DFT results

HfWSe2Te2 (space group P3m1, No. 156), lattice fixed to that of VWSe2Te2 by LDA+SOC → near-Fermi-level density of states (DOS, window half-width ≈ 0.2 eV) 0.460 states/eV per atom
Au2Pt (space group Immm), on the lattice of Rh2Pt by HISS → near-Fermi-level density of states (DOS, window half-width ≈ 0.2 eV) 0.237 states/eV per atom, mean Fermi velocity ⟨vF⟩ 12.72 10⁵ m/s